Simulation summary

- a-InGaZnO4 model prepared by cooling at 3 K/ps, metal with the most spin at an O vacancy (charge +1): HSE06 on r2SCAN geometries (remark: not checked against measurements; a learned potential made the glass; this method's Ga and In couplings were 30 to 70% too small in two measured radicals; the isotropic part lacks core polarization; such forms are almost never the stable ones; some sites may ionize in a larger cell) isotropic ⁶⁹Ga hyperfine coupling (mean over 19 sites where that is Ga) 1819 MHz, isotropic ⁶⁹Ga hyperfine coupling (lowest of 19 sites where that is Ga) 554 MHz, isotropic ⁶⁹Ga hyperfine coupling (highest of 19 sites where that is Ga) 3172 MHz, scatter (1σ) of the isotropic ⁶⁹Ga hyperfine coupling (over 19 sites where that is Ga) 699 MHz
- glassy Ga2O3, Ga atom (neighbours O at 1.85, 1.88, 1.92, 1.92 and 2.09 Å; nearest metal Ga at 2.88 Å; 4.54 Å from the defect) at an O vacancy (charge +1; the missing O was bonded to 2 Ga; nearest metals Ga at 1.7 Å, Ga at 1.9 Å, Ga at 3.0 Å, Ga at 3.5 Å and Ga at 3.6 Å): HSE06 on r2SCAN geometries (remark: not checked against measurements; a learned potential made the glass; this method's Ga and In couplings were 30 to 70% too small in two measured radicals; the isotropic part lacks core polarization; this form is never the stable one in HSE06) ⁶⁹Ga isotropic hyperfine coupling constant 18.3 MHz, smallest-magnitude principal component of the ⁶⁹Ga HFC tensor 17.2 MHz, ⁶⁹Ga hyperfine tensor eigenvalue of second-largest magnitude 17.5 MHz, principal ⁶⁹Ga HFCC (largest in magnitude) 20.3 MHz
- amorphous Ga-Zn oxide (Ga:Zn = 2:1), Ga atom (neighbours O at 1.78, 1.83, 1.88 and 1.90 Å; nearest metal Ga at 2.97 Å; 4.34 Å from the defect) at an O vacancy (charge +1; the missing O was bonded to 3 Ga; nearest metals Ga at 1.8 Å, Ga at 1.8 Å, Ga at 2.6 Å, Ga at 3.5 Å and Ga at 3.5 Å): HSE06 on r2SCAN geometries (remark: not checked against measurements; a learned potential made the glass; this method's Ga and In couplings were 30 to 70% too small in two measured radicals; the isotropic part lacks core polarization; this form is never the stable one in HSE06) ⁶⁹Ga isotropic hyperfine coupling constant 51.9 MHz, smallest-magnitude principal component of the ⁶⁹Ga HFC tensor 49.2 MHz, ⁶⁹Ga hyperfine tensor eigenvalue of second-largest magnitude 49.5 MHz, principal ⁶⁹Ga HFCC (largest in magnitude) 56.8 MHz
- a-InGaZnO (In:Ga:Zn = 1:3:2), Ga atom (neighbours O at 1.83, 1.83 and 1.88 Å; H at 1.56 Å; nearest metal Zn at 2.88 Å; 1.56 Å from the defect) at an O vacancy holding one H (charge 0; as H on metal; the missing O was bonded to 2 Ga and 1 Zn; nearest metals Ga at 1.7 Å, Zn at 1.9 Å, Ga at 1.9 Å, Ga at 2.9 Å and Zn at 3.5 Å): LAK on r2SCAN geometries (remark: not checked against measurements; a learned potential made the glass; the isotropic part lacks core polarization; this form is never the stable one in HSE06) ⁶⁹Ga isotropic hyperfine coupling constant 493 MHz, smallest-magnitude principal component of the ⁶⁹Ga HFC tensor 474 MHz, ⁶⁹Ga hyperfine tensor eigenvalue of second-largest magnitude 475 MHz, principal ⁶⁹Ga HFCC (largest in magnitude) 531 MHz
- amorphous In-Ga-O with In:Ga = 1:5, Ga atom (neighbours O at 1.83 and 1.85 Å; H at 1.58 Å; nearest metal In at 3.11 Å; 1.58 Å from the defect) at an O vacancy holding one H (charge 0; as H on metal; the missing O was bonded to 3 Ga; nearest metals Ga at 1.8 Å, Ga at 2.1 Å, Ga at 2.3 Å, Ga at 3.2 Å and Ga at 3.3 Å): LAK on r2SCAN geometries (remark: not checked against measurements; a learned potential made the glass; it may ionize in a larger cell; the isotropic part lacks core polarization; this form is never the stable one in HSE06) ⁶⁹Ga isotropic hyperfine coupling constant 748 MHz, smallest-magnitude principal component of the ⁶⁹Ga HFC tensor 695 MHz, ⁶⁹Ga hyperfine tensor eigenvalue of second-largest magnitude 695 MHz, principal ⁶⁹Ga HFCC (largest in magnitude) 854 MHz
- amorphous In-Ga-Zn oxide (In:Ga:Zn = 1:4:1), Ga atom (neighbours O at 1.85, 1.86 and 1.88 Å; nearest metal Ga at 2.92 Å; 1.64 Å from the defect) with the most spin in its sphere at an O vacancy (charge +1; the missing O was bonded to 3 Ga; nearest metals Ga at 1.6 Å, Ga at 1.8 Å, Ga at 2.4 Å, Ga at 3.6 Å and Ga at 3.7 Å): LAK on r2SCAN geometries (remark: not checked against measurements; a learned potential made the glass; the isotropic part lacks core polarization; this form is never the stable one in HSE06) ⁶⁹Ga isotropic hyperfine coupling constant 1341 MHz, smallest-magnitude principal component of the ⁶⁹Ga HFC tensor 1278 MHz, ⁶⁹Ga hyperfine tensor eigenvalue of second-largest magnitude 1281 MHz, principal ⁶⁹Ga HFCC (largest in magnitude) 1464 MHz
- amorphous Ga-Zn oxide (Ga:Zn = 1:1), Ga atom (neighbours O at 1.86, 1.87, 1.87 and 1.88 Å; nearest metal Ga at 2.84 Å; 4.26 Å from the defect) at an O vacancy (charge +1; the missing O was bonded to 2 Ga and 2 Zn; nearest metals Zn at 1.9 Å, Ga at 2.0 Å, Ga at 2.5 Å, Zn at 2.6 Å and Zn at 3.1 Å): LAK on r2SCAN geometries (remark: not checked against measurements; a learned potential made the glass; the isotropic part lacks core polarization; this form is never the stable one in HSE06) ⁶⁹Ga isotropic hyperfine coupling constant 74.3 MHz, smallest-magnitude principal component of the ⁶⁹Ga HFC tensor 70.5 MHz, ⁶⁹Ga hyperfine tensor eigenvalue of second-largest magnitude 70.8 MHz, principal ⁶⁹Ga HFCC (largest in magnitude) 81.6 MHz
- amorphous Ga-Zn-O with Ga:Zn = 5:1, Ga atom (neighbours O at 1.85, 1.92, 1.94, 2.01 and 2.02 Å; nearest metal Ga at 3.01 Å; 4.06 Å from the defect) at an O vacancy (charge +1; the missing O was bonded to 3 Ga; nearest metals Ga at 1.5 Å, Ga at 1.9 Å, Ga at 2.2 Å, Ga at 3.2 Å and Ga at 3.6 Å): HSE06 on r2SCAN geometries (remark: not checked against measurements; a learned potential made the glass; this method's Ga and In couplings were 30 to 70% too small in two measured radicals; the isotropic part lacks core polarization; this form is never the stable one in HSE06) ⁶⁹Ga isotropic hyperfine coupling constant 26.5 MHz, smallest-magnitude principal component of the ⁶⁹Ga HFC tensor 24.1 MHz, ⁶⁹Ga hyperfine tensor eigenvalue of second-largest magnitude 24.5 MHz, principal ⁶⁹Ga HFCC (largest in magnitude) 30.8 MHz
- a-InGaZnO (In:Ga:Zn = 1:2:1), Ga atom (neighbours O at 1.84, 1.91, 1.91 and 1.92 Å; nearest metal In at 3.06 Å; 4.52 Å from the defect) at an O vacancy (charge +1; the missing O was bonded to 1 In, 1 Ga and 1 Zn; nearest metals In at 1.9 Å, Zn at 2.0 Å, Ga at 2.7 Å, Zn at 3.4 Å and Ga at 3.5 Å): HSE06 on r2SCAN geometries (remark: not checked against measurements; a learned potential made the glass; it may ionize in a larger cell; this method's Ga and In couplings were 30 to 70% too small in two measured radicals; the isotropic part lacks core polarization; this form is never the stable one in HSE06) ⁶⁹Ga isotropic hyperfine coupling constant 65.3 MHz, smallest-magnitude principal component of the ⁶⁹Ga HFC tensor 64.2 MHz, ⁶⁹Ga hyperfine tensor eigenvalue of second-largest magnitude 64.4 MHz, principal ⁶⁹Ga HFCC (largest in magnitude) 67.4 MHz